Simulation summary

Cu(OH)Br (space group P2₁/c, monoclinic)
functional: HSE06+D3
formation energy: -0.72 eV/atom

Li₂IrTeSe₅ (space group Cmmm, orthorhombic)
functional: r²SCAN
calculated band gap: 0.00 eV

Cu2IrO5 (space group P-3m1)
functional: r²SCAN
largest atomic moment: 0.85 μB
magnetisation: 0.00 T
size of the spin polarisation at Fermi level: 0.00 %
lead of parallel spins over the best other order: -129 meV per magnetic atom

GaSi₂Sb (space group Pmm2, orthorhombic)
functional: r2SCAN+rVV10
density: 4.29 g/cm³
energy above competing phases: 131 meV/atom
cohesive energy: 3.84 eV/atom

strontium bismuth nitride (Sr₃BiN) (space group P6₃/mmc, hexagonal)
functional: r²SCAN
formation energy: -1.07 eV/atom

Mn-Co compound MnCo₃ (space group Immm, orthorhombic), (114) surface plane
functional: r²SCAN
surface energy: 2.43 J/m2

yttrium germanide (Y₂Ge) (space group R3̄, rhombohedral)
functional: r²SCAN
density: 5.30 g/cm³
energy above competing phases: 18 meV/atom
cohesive energy: 4.85 eV/atom
states at Fermi level: 0.44 per eV per atom

Cu3O2 (space group I41/amd)
functional: r2SCAN+U
bulk modulus: 131 GPa

Fe3O3(OH)3·H2O (space group P21)
functional: r2SCAN+U+rVV10
net magnetic moment: 0.00 μB/atom

barium gadolinium oxide (BaGdO) (space group P4/nmm, tetragonal)
functional: r²SCAN
volume: 35.2 Å³/atom

BeAlBO₄ (space group Pnma, orthorhombic)
functional: r²SCAN
formation energy: -2.70 eV/atom

Ta₉B₁₉N₂₅ (space group P3, trigonal)
functional: r²SCAN
formation energy: -1.07 eV/atom